Q: What does HSE06 give for ZnSnP2 (zinc tin phosphide) [P-4m2] (+2% biaxial strain in the (001) plane, other dimensions held)?
A: The calculated band gap is 1.21 eV.
Experiment gives ZnSnP2 (chalcopyrite, I-42d) a band gap of 1.45 eV (300 K, direct, undoped).

Task: estimate the r2SCAN result for SrMgZn5 [I-4m2] (on the lattice of SrMgAu5).
Answer: calculated band gap 0.00 eV

Task: estimate the HSE06 result for Cs2RbIrO6 (cesium rubidium iridium oxide) [Fm-3m].
Answer: calculated band gap 1.51 eV

Q: What does HSE06 give for PtCuAgSb (platinum copper silver antimonide) [F-43m]?
A: The calculated band gap is 0.00 eV.